Calculated properties

At the r2SCAN, from the Fermi surface level, Ta4CN in C2/m shows a ⟨ħω_p⟩ of 5.53 eV. According to r2SCAN+rVV10, CeRu2Ge2 in I4/mmm has a maximum plasma frequency over all directions of 4.53 eV and a difference between the maximum and minimum plasma frequencies of 2.03 eV. At the r2SCAN level, Sc6Al2C in Fm-3m shows a theoretical density of 3.11 g/cc, an E_compound − E_competing phases of 18 meV/atom, a cohesive energy of 4.83 eV atom⁻¹ and a total density of states (TDOS) at E_F of 0.87 per eV per atom. At the r2SCAN level, TlY3O6 in R-3 shows a theoretical density of 6.29 g/cc, an E_compound − E_competing phases of 30 meV/atom and a cohesive energy of 6.22 eV atom⁻¹. According to r2SCAN+U, MgNi4O8 in R-3m has a ΔH_f of -1.19 eV atom⁻¹. According to r2SCAN, Mg2RhGe in P6_3/mmc has an atomic volume of 17.3 Å^3/atom. At the r2SCAN level, weberite-type calcium pyroantimonate (remark: without LO-TO splitting) shows a highest optical phonon frequency at Γ of 841 cm^-1. According to linear response in r2SCAN, SrLaGa3 in Cmcm has an electron-phonon coupling strength of 0.51. According to PBEsol, Ag3ZnIn in P2_13 (wavelength: 633, thickness: 10) has a b* value of 0.0, a chroma √(a*² + b*²) of 0.0, a flat-surface absorptance averaged over the solar spectrum of 25 %, a luminous transmittance in daylight (10 nm film) of 16 %, a hyperbolic bandwidth of 0.00 eV and a reflectance contrast between polarisations at 633 nm of 0 points. According to r2SCAN, with HSE06's ε∞, double perovskite Sr2YOsO6 has a static ε_r of 18.7. According to r2SCAN, a (010) slab of SrAg4Cd in Cmmm has a vacuum work function of 2.99 eV. According to HSE06, Ca3Al2P4 in C2/c has a computed E_gap of 1.93 eV. At the r2SCAN+U level, tetragonal iron chromite shows a magnetization M of 0.29 μB per atom. As measured, FeCr2O4 (spinel, Fd-3m) has a saturation moment per atom of 0.11 μB. At the PBEsol level, barium bismuthate in Pm-3m shows a rigidity modulus of 62 GPa and an elastic modulus of 158 GPa. At the r2SCAN level, Ca3(BO3)P in P6_3/mmc shows a ΔH_f of -2.60 eV atom⁻¹. According to r2SCAN+rVV10, defect chalcopyrite zinc aluminum telluride has a magnetization M of 0.00 μB per atom. According to r2SCAN, GdCo2Ge2 in I4/mmm has a magnetization M of 0.00 μB per atom. At the r2SCAN level, Ga2SiSe in I-42d shows a largest principal value of the r2SCAN BTE lattice thermal conductivity tensor at room temperature of 11.78 W m⁻¹ K⁻¹. According to r2SCAN+U with independent particles and r2SCAN+U's gap, NiAsO3 in P1 has an Abbe's number of 15.8, a spread of the absorption onset energy E_onset between polarisations of 0.10 eV, an electronic contribution to the relative permittivity at the independent-particle level of 4.15, an α at λ = 589 nm of 0.00 per μm and a maximum theoretical power conversion efficiency (PCE) of a solar absorber layer 30 nm thick of 0.92 %. According to phonons at Γ and the response to a field (r2SCAN), zinc-blende indium phosphide in F-43m has a zero-frequency dielectric constant ε(0) given to AMSET of 12.7 and an effective polar-mode energy E_po of 42 meV. At the r2SCAN level, a (102) slab of Cu2InGaS4 in I-4 shows a surface energy γ of 0.59 J m-2. At the r2SCAN level, MgZn2S3 in Cc shows a magnetization M of 0.00 μB per atom. According to r2SCAN with the coupling to phonons, ZrNb5C6 in C2/m has an electronic heat capacity coefficient calculated with r2SCAN, after any correction for spin-orbit interaction of 16.96 mJ/(mol K²). According to linear response in r2SCAN, Au2HgIn2Sn in P-4m2 has an electron-phonon coupling strength of 0.49.